Computed values

Si₂H₆ adsorbed on the (131) surface of C54-phase TiSi₂ with mixed Si/Ti termination (lattice parameters a < b < c) / detailed balance with unit sticking on r2SCAN+rVV10//rev-vdW-DF2 (remark: the same calculation in rev-vdW-DF2 missed its lab check on binding energies) / log10 of the desorption rate constant in s⁻¹ (200 °C): -1.8 / log10 of the desorption rate constant in s⁻¹ (300 °C): 1.4 / log10 of the desorption rate constant in s⁻¹ (400 °C): 3.7
clean Rh(111), 0.75 nm² cell / rev-vdW-DF2//r2SCAN+rVV10 (remark: r2SCAN+rVV10's magnetism here may be an artefact) / work function: 5.44 eV
interstitial carbon at the (310)[001] Σ5 symmetric tilt grain boundary of L1₂ Al₃Sc, one solute atom per 1.06 nm² / PBEsol (remark: not checked against measurements) / segregation energy from an interstitial site in bulk Al3Sc (negative if bound) (most stable site): -0.82 eV
pristine TiN(100), reaction [C4H9S]* + ZrCl4 → Cl* + [C4H9S]ZrCl3* at a full inhibitor layer of butanethiol (bound by BuSH → C4H9S* + ½ H2; 5.6 per nm²), less one molecule per cell,, 1.78 nm² cell / r2SCAN+rVV10 (remark: not checked against measurements; in the adsorbed product the ligand only bridges to the surface; other bonds change too; the reference layer relaxed to a lower form) / reaction energy (from the separated reactants to the adsorbed products): -1.15 eV
bare Mo(110) vs. a-TiO₂ (4.1 OH/nm²), initial uptake of MoO2Br2 with no inhibitor, precursor at 10 Pa / transition-state theory on optB88-vdW//r2SCAN+rVV10 (no better than guessing on published processes) (remark: r2SCAN+rVV10 missed its lab check on sticking probabilities; first steps on ideal surfaces, not a film's selectivity; one patch of a glass that a learned potential made; this approach missed its lab check on selectivity; uptake on Mo(110) may be too high; uptake on TiO2 may be too high) / log10 of the uptake rate on Mo(110) over that on TiO2 (250 °C): 0.0 / log10 of the uptake rate on Mo(110) over that on TiO2 (400 °C): 0.1 / log10 of the uptake rate on Mo(110) over that on TiO2 (550 °C): 0.6
the transition state of the gas-phase reaction MoCl5 + Si(OH)(OSiH3)3 → Mo(OH)Cl4 + SiCl(OSiH3)3, doublet path; second reactant: a molecular model of a lone silanol; surface modeled: silica / ωB97X-D3(BJ) / magnitude of the imaginary frequency: 72 cm-1 / total Hirshfeld charge on the first reactant's atoms: 0.09 e / net spin population on the first reactant's atoms: 0.99
amorphous Al₂O₃ surface with F at an areal density of 7.2 atoms/nm², C atom (bonded to 2 H, O and C) of intact adsorbed EtOH, coverage 0.90 per nm² / r2SCAN ΔSCF on r2SCAN+rVV10 geometries (remark: not checked against measurements; one small patch, and a learned potential made the glass; the surface is metastable, as it has a lower form) / core-level C 1s binding-energy shift (relative to C bonded to 2 H, O and C in gaseous EtOH): 1.20 eV / initial-state part of the C 1s shift (relative to C bonded to 2 H, O and C in gaseous EtOH): 2.03 eV / final-state (screening) part of the C 1s shift (relative to C bonded to 2 H, O and C in gaseous EtOH): -0.83 eV
initially bare Si0.5Ge0.5(100), with buckled dimers (p(2×2)), after adsorbing 4.9 Br per nm², reaction HBr(g) → Br(surface) + 1/2 H2(g), 1.23 nm² cell / HSE06//r2SCAN+rVV10 (remark: r2SCAN+rVV10 missed its lab check on metals; one random arrangement of the alloy) / mean reaction energy (from zero up to this coverage): -1.46 eV